According to DFT-HSE06, trigonal Ga3AuSc2 (P3m1, #156) has a density of states within about 0.2 eV of the Fermi level of 0.178 states/eV per atom.